Computed values

When near-interfacial In_i defect in an a-Al₂O₃/a-InGaZn₄O₇ stack (4.6 Å into the amorphous Al2O3 from interface 1, bonded to 5 O at charge +3, bonded to 1 Al + 3 O at charge +1) is calculated with HSE (remark: one site in one model; one charge is only metastable; includes a wider rearrangement of the stack; not converged with the cell's size; this method missed its lab check; includes rebonding), the vertical CTL (+2 → +3) referenced to the VBM of a-InGaZn₄O₇ is 0.63 eV, the reorganization energy in the final charge state, q = +2 → +3 is 2.94 eV and the mass-weighted distortion ΔQ (+3/+2) is 21.0 amu^½ Å.

We ran HSE on N replacing O near the interface of an amorphous HfO₂ layer on amorphous InGaZn₄O₇ (site with 1 Hf, 1 In and 2 Zn neighbors in amorphous InGaZn₄O₇, 0.8 Å away from interface 2) (remark: one site in one model; a metastable level; the glass itself may hold the carrier; includes a wider rearrangement of the stack; not converged with the cell's size; this method missed its lab check; includes rebonding) and found that its vertical CTL (+1 → +2) referenced to the VBM of a-InGaZn₄O₇ is 0.41 eV, its reorganization energy in the final charge state, q = +1 → +2 is 1.92 eV and its mass-weighted distortion ΔQ (+2/+1) is 22.6 amu^½ Å.